We ran PBEsol on Au4BiIn2Sb [Amm2] (uniaxial [010] strain of +1.6%, laterally clamped) and found that its density of electronic states g(E) within roughly 0.4 eV on either side of the Fermi level is 0.388 states/eV per atom and its longitudinal stress in uniaxial tension (+) or compression (−) is 1.566 GPa. We ran OFR2 on Mn5Ni [P63/mmc] (remark: doubtful) and found that its density of electronic states g(E) within roughly 0.4 eV on either side of the Fermi level is 1.122 states/eV per atom, its spin polarization around the Fermi energy is 15.07 % and its maximum site-projected spin moment is 3.078 Bohr magnetons. When SSbY [Pmmn] (lattice fixed to that of YAsS) is calculated with rev-vdW-DF2, the density of electronic states g(E) within roughly 0.4 eV on either side of the Fermi level is 0.091 states/eV per atom. When FeB-type HfSi is calculated with PBEsol, the density of electronic states g(E) within roughly 0.4 eV on either side of the Fermi level is 0.272 states/eV per atom, the Voigt–Reuss–Hill shear modulus is 101.4 GPa, the VRH Young's modulus is 251.1 GPa, the ν_H is 0.238, the longitudinal acoustic velocity (polycrystalline average) is 5.356 km/s and the transverse wave speed c_T in a polycrystalline solid is 3.140 km/s. When FeRh2S4 [P-1] is calculated with LDA, the density of electronic states g(E) within roughly 0.4 eV on either side of the Fermi level is 0.591 states/eV per atom and the maximum site-projected spin moment is 0.975 Bohr magnetons. When Se8TaW3 [P-6m2] ((0001) plane strained biaxially by -0.8%) is calculated with GFN1-xTB (tight binding), the density of electronic states g(E) within roughly 0.4 eV on either side of the Fermi level is 0.348 states/eV per atom, the energy relative to the unstrained structure is 1.572 meV/atom and the half-trace of the in-plane stress tensor (compression negative) is -1.514 GPa. We ran GFN1-xTB (tight binding) on CGe10Si [Cm] (at 2 GPa) and found that its density of electronic states g(E) within roughly 0.4 eV on either side of the Fermi level is 0.118 states/eV per atom. We ran r2SCAN+rVV10 on CO2 [Fm-3m] (at 6 GPa) and found that its density of electronic states g(E) within roughly 0.4 eV on either side of the Fermi level is 0.584 states/eV per atom and its ΔH relative to Cmce is 3646 meV/atom. We ran r²SCAN on Co2GePtSi [Amm2] (at 6 GPa) and found that its density of electronic states g(E) within roughly 0.4 eV on either side of the Fermi level is 0.462 states/eV per atom and its maximum site-projected spin moment is 1.365 Bohr magnetons. When Si8Ti5Zr3 [Pm] is calculated with mBEEF, the density of electronic states g(E) within roughly 0.4 eV on either side of the Fermi level is 0.355 states/eV per atom. We ran optB88-vdW on BaFeNiP2 [F222] and found that its density of electronic states g(E) within roughly 0.4 eV on either side of the Fermi level is 0.670 states/eV per atom and its maximum site-projected spin moment is 1.127 Bohr magnetons. We ran vdW-DF3-opt1 on HfSe5Te5Zr4 [P3m1] and found that its density of electronic states g(E) within roughly 0.4 eV on either side of the Fermi level is 0.281 states/eV per atom. When IrPtNi4Si6 [Pmm2] is calculated with HSEsol, the density of electronic states g(E) within roughly 0.4 eV on either side of the Fermi level is 0.165 states/eV per atom. We ran r²SCAN on Ag5Au7O16Sb4 [P2] and found that its density of electronic states g(E) within roughly 0.4 eV on either side of the Fermi level is 0.151 states/eV per atom. When Mg3MoN3 [Cmcm] is calculated with PBEsol, the density of electronic states g(E) within roughly 0.4 eV on either side of the Fermi level is 0.131 states/eV per atom. When Mn3P [I-4] (uniaxial [001] strain of +1.6%, laterally clamped) is calculated with PBEsol (remark: doubtful), the density of electronic states g(E) within roughly 0.4 eV on either side of the Fermi level is 1.171 states/eV per atom, the spin polarization around the Fermi energy is -3.53 %, the maximum site-projected spin moment is 0.828 Bohr magnetons, the energy relative to the unstrained structure is 3.612 meV/atom and the longitudinal stress in uniaxial tension (+) or compression (−) is 6.296 GPa.